reaction Mo(CH2CHCH2)(Cp)* → Mo(CH2CHCH2)* + (Cp)* on Mo(321) by harmonic transition-state theory on optB88-vdW//rev-vdW-DF2 (remark: the same calculation in rev-vdW-DF2 missed its lab check on barriers; the barrier may be too low, as DFT didn't follow the whole path; the barrier may be far too high, as the path may not begin at the reactant's lowest pose) → base-10 logarithm of the forward reaction rate constant in s⁻¹ at 200 °C 4.9, base-10 logarithm of the forward reaction rate constant in s⁻¹ at 300 °C 6.5, base-10 logarithm of the forward reaction rate constant in s⁻¹ at 400 °C 7.6, log10 k$_b$ (s⁻¹ per site, unit coverages) at 300 °C 3.0
the reaction acac* + HI* → Hacac* + I* on Ru(0001), Hacac: acetylacetone (enol), acac: acetylacetonate by harmonic transition-state theory on rev-vdW-DF2 (remark: this method missed its lab check on barriers; a lower minimum lies just before the saddle) → log10 of the forward rate constant in s⁻¹ at 200 °C, per site at unit coverages 12.9, log10 of the forward rate constant in s⁻¹ at 300 °C, per site at unit coverages 12.7, log10 of the forward rate constant in s⁻¹ at 400 °C, per site at unit coverages 12.5